Computed values

## free-standing (110) slab of monoclinic (P21/c) Hf0.5Zr0.5O2 with 3 cation layers, bare, with alternating planes of hafnium and zirconium
r²SCAN+rVV10 results
remark: this method missed its lab check; it may have no barrier to the lower form; only metastable
expansion (+) or contraction (−) of the 1–2 cation layer spacing relative to bulk (numbering starts at the face with the higher vacuum level): -5.9 %
expansion (+) or contraction (−) of the 2–3 cation layer spacing relative to bulk (numbering starts at the face with the higher vacuum level): -4.9 %

## a free-standing (010) film of 6 cation layers cut from polar orthorhombic (Pca21) ZrO2, polar axis c, with 2 HCl taken up on each face per 27 Å² cell
r²SCAN+rVV10 results
remark: not checked against measurements
deviation of the cation interplanar spacing d_1,2 from its bulk value (planes indexed from the surface, averaged over the two film surfaces): -2.0 %
deviation of the cation interplanar spacing d_2,3 from its bulk value (planes indexed from the surface, averaged over the two film surfaces): 0.1 %
deviation of the cation interplanar spacing d_3,4 from its bulk value (planes indexed from the surface, averaged over the two film surfaces): -0.5 %

## a free-standing (011) film of 8 cation layers cut from polar orthorhombic (Pca21) HfO2, polar axis c, with 1 × (NH2⁻ added on the positive face and H⁺ added on the negative face) per 37 Å² cell
r²SCAN+rVV10 results
remark: not checked against measurements
relative change in interlayer spacing from the bulk value for cation layers 1 and 2 (layer 1 at the positive face of the polarisation): -22.7 %
relative change in interlayer spacing from the bulk value for cation layers 2 and 3 (layer 1 at the positive face of the polarisation): 11.0 %
relative change in interlayer spacing from the bulk value for cation layers 3 and 4 (layer 1 at the positive face of the polarisation): -3.2 %
relative change in interlayer spacing from the bulk value for cation layers 4 and 5 (layer 1 at the positive face of the polarisation): 2.5 %
relative change in interlayer spacing from the bulk value for cation layers 5 and 6 (layer 1 at the positive face of the polarisation): -2.3 %
relative change in interlayer spacing from the bulk value for cation layers 6 and 7 (layer 1 at the positive face of the polarisation): 4.7 %

## freestanding rutile-type TiO2 (P42/mnm) nanosheet with (101) faces and a thickness of 6 cation layers, 1 adsorbed H2O per face in a 2×1 cell (50 Å²)
r²SCAN+rVV10 results
remark: not checked against measurements
deviation of the cation interplanar spacing d_1,2 from its bulk value (planes indexed from the surface, averaged over the two film surfaces): -3.5 %
deviation of the cation interplanar spacing d_2,3 from its bulk value (planes indexed from the surface, averaged over the two film surfaces): 2.8 %
deviation of the cation interplanar spacing d_3,4 from its bulk value (planes indexed from the surface, averaged over the two film surfaces): -1.9 %